Calculated properties

compound	symmetry	system	theory	remark	Fermi-contact hyperfine coupling a for silicon-29 [MHz]	²⁹Si anisotropic hyperfine parameter b (with A∥ = a + 2b) [MHz]
diamond cubic elemental silicon	Fd-3m	zirconium interstitial defect, charge 0, spin 1, about C3v symmetry, nucleus: Si with 4 Si at 2.31 to 2.35 Å, 4.84 Å from the atom with the most spin, mean of 3 alike	r2SCAN on HSE06 geometries	the ground state is unsure; not fully relaxed; the isotropic part lacks core polarization	-14.5	-0.57
α-quartz silicon dioxide	-	phosphorus–nitrogen defect pair (P_Si–N_O), charge +1, spin 1/2, about C1 symmetry, nucleus: Si with 3 O at 1.60 Å and 1 N at 1.75 Å, 1.75 Å from the atom with the most spin	DD-PBE0 on HSE06 geometries	the isotropic part lacks core polarization	35.9	-0.24
β-trisilicon tetranitride	-	vacancy–titanium defect pair (v_N–Ti_Si), charge -2, spin 1/2, on the N site with 3 Si at a mean 1.74 Å, about Cs symmetry, nucleus: Si with 4 N at 1.68 to 1.75 Å, 3.29 Å from the atom with the most spin	HSE	the isotropic part lacks core polarization	-26.1	-1.57
4H-SiC	P63mc	B on Si's site next to O on C's site, 4H polytype, charge 0, spin 1/2, on the hexagonal site of C and the quasi-cubic site of Si, about Cs symmetry, nucleus: Si with 1 O at 1.85 Å and 3 C at 1.85 to 1.86 Å, 3.6 Å from the atom with the most spin, mean of 2 alike	DD-PBE0 on HSE06 geometries	rough, as it's sensitive to the k-mesh; the isotropic part lacks core polarization	-20.4	-4.17
zinc-blende Si0.5Ge0.5	-	silicon interstitial, an ordered alloy, charge -1, spin 1/2, about C1 symmetry, nucleus: Si with 4 Ge at 2.38 to 2.40 Å, 5.17 Å from the atom with the most spin, the lower in isotropic coupling's size of 2 such	HSE	the state is in doubt; probably depends on the cell's size; the isotropic part lacks core polarization	-41.4	-0.55